Simulation summary

When the aqueous scission of the scandium–oxygen bond in Sc(OH)F(H₂O)-OSc(OH)₂(H₂O) (a molecular model for Sc₂O₃) by HF in the presence of H₃O⁺ (alternative to the lowest reaction path found, bond from metal to entering group formed first, 3 extra explicit waters, c(etchant) = 1 mol/L, etchant fragments already together) is calculated with PBE0-D3(BJ)/SMD//B3LYP-D4 (remark: this method missed its lab check; the metal has fewer neighbors than in many solids, so may react far more easily than its film; the metal may hold too few waters; ωB97M-V's barriers on metals are below measured ones; forms with a further bridge, which can be much lower, were left out), the Δ‡G at 25 °C (greatest increase from the reactants or any preceding local minimum) is 46.8 kJ/mol. When aqueous oxidation of a corner SiH-Si linkage in an H-terminated 10-atom Si cluster that represents the (111) surface, by the ClO⁻ ion (3 additional explicit water molecules, 1 M etchant, stepwise oxidation) is calculated with r2SCAN-D4/SMD//B3LYP-D4 (remark: this method missed its lab check; only the oxidant's O transfer was searched, and its Cl transfer may be much faster), the Δ‡G at 25 °C (greatest increase from the reactants or any preceding local minimum) is 43.1 kJ/mol and the common logarithm of the transition-state theory (TST) rate per bond per second in 1 molar etchant at 25 °C is 5.2. When F⁻ attack on the germanium model cluster Ge(GeH₃)(OH)₂-GeH₃ with Ge–Ge bond rupture in aqueous solution (no added explicit water, 1 mol L⁻¹ etchant, associative reaction path) is calculated with ωB97M-V/C-PCM//B3LYP-D4 (remark: this method missed its lab check; with so few waters the barrier may be far off; ωB97M-V's barriers for Ge and SiGe are far above those from measured etch rates), the Δ‡G at 25 °C (greatest increase from the reactants or any preceding local minimum) is 73.6 kJ/mol and the common logarithm of the transition-state theory (TST) rate per bond per second in 1 molar etchant at 25 °C is -0.1. We ran LC-ωPBE-D3(BJ)/SMD//B3LYP-D4 on Ge(OH)₃-SiH₃ + NH₄⁺/F⁻ (aqueous Ge–Si cleavage, SiGe cluster model) (3 additional explicit water molecules, 1 M preassociated etchant, alternative associative pathway, not the lowest path found) (remark: this method missed its lab check; ωB97M-V's barriers for Ge and SiGe are far above those from measured etch rates) and found that its Δ‡G at 25 °C (greatest increase from the reactants or any preceding local minimum) is 162.0 kJ/mol. We ran LC-ωPBE-D3(BJ)/SMD//B3LYP-D4 on the SiF₃-OAl(OH)₃⁻ Si-O bond cleaved by HF in water (cluster model of Al silicate) (3 extra explicit H2O, [etchant] = 1 M, associative alternative to the lowest pathway found) (remark: this method missed its lab check; the metal has fewer neighbors than in many solids, so may react far more easily than its film; the metal may hold too few waters; forms with a further bridge, which can be much lower, were left out) and found that its Δ‡G at 25 °C (greatest increase from the reactants or any preceding local minimum) is 36.9 kJ/mol. We ran PBE0-D3(BJ)/SMD//B3LYP-D4 on the aqueous oxidation of the Ge-Sn bond of GeF3-SnH3 (a cluster model of GeSn) by H2O2 (3 further explicit waters, etchant at 1 mol/L, an alternative to the lowest path found, multistep oxidation) (remark: this method missed its lab check; rough, as a constrained structure stands in for a saddle) and found that its Δ‡G at 25 °C (greatest increase from the reactants or any preceding local minimum) is 80.9 kJ/mol. We ran PBE0-D3(BJ)/SMD//B3LYP-D4 on the aqueous cleavage of the Si-P bond of Si(OH)3-PH2 (a cluster model of phosphorus-doped silicon) by HF (explicit solvation by 3 further H2O, 1 mol dm⁻³ etchant, by an associative mechanism) (remark: this method missed its lab check) and found that its Δ‡G at 25 °C (greatest increase from the reactants or any preceding local minimum) is 60.8 kJ/mol and its common logarithm of the transition-state theory (TST) rate per bond per second in 1 molar etchant at 25 °C is 2.1. When aqueous Cd-Se scission with HF as the etching species (Cd(OH)(H₂O)₂-SeH cluster for CdSe) (explicit solvation by 3 further H2O, 1 mol dm⁻³ etchant, direct mechanism involving no adduct, as an alternative to the lowest route found) is calculated with PBE0-D3(BJ)/SMD//B3LYP-D4 (remark: this method missed its lab check; the metal has fewer neighbors than in many solids, so may react far more easily than its film; the metal may hold too few waters; ωB97M-V's barriers on metals are below measured ones), the Δ‡G at 25 °C (greatest increase from the reactants or any preceding local minimum) is 75.8 kJ/mol.